r2SCAN run on Ti2Ge5C7 (R3m), biaxially strained by +2.4% in the (0001) plane, cell otherwise fixed finished: mean distance to the closest neighbouring atom = 2.012 angstrom, shortest bond length from C to its first coordination sphere = 1.977 angstrom, d_max from C to its first coordination shell = 2.076 angstrom
TPSS run on Ba3La (P4/mmm) finished: average Fermi velocity = 2.566 10⁵ m/s
PBEsol run on GaAlB3N5 (R3m) finished: conduction-band effective mass = 0.44 m0
M06-HF run on diamond (C) finished: calculated lowest direct bandgap = 12.06 eV; vs lab value: smallest direct gap 7.4 eV (diamond, 298 K)